Computed values

HISS+SOC gives rhombohedral ordered AlP₀.₆Sb₀.₄ (space group R3m) ((101̄0)-plane biaxial strain: -4.5%) a volume per atom of 22.1 Å³ per atom. PBEsol predicts that tetragonal SrMgTiPt₂ (space group I4̄m2) has a K0 of 95 GPa.